Calculated properties

| formula | space group | case | theory | remark | base-10 logarithm of the number of vacancies per host atom needed to bind half of the oxygen atoms at 100 °C | base-10 logarithm of the number of vacancies per host atom needed to bind half of the oxygen atoms at 400 °C | base-10 logarithm of the number of vacancies per host atom needed to bind half of the oxygen atoms at 800 °C |
|---|---|---|---|---|---|---|---|
| ditantalum nitride | P3̄1m | oxygen trapped by the nitrogen vacancy, most stable of the nonequivalent N vacancy sites | RPBE on rescaled r²SCAN geometries | not checked against measurements | -24.4 | -13.7 | -8.7 |
| AuAl2 | Fm-3m | O trapped at a vacancy of Al | r2SCAN meta-GGA | not checked against measurements | -12.9 | -7.2 | -4.6 |